crystal, symmetry, theory, computed energy gap [eV]
Ag(OH)F, P212121, HSE06, 1.7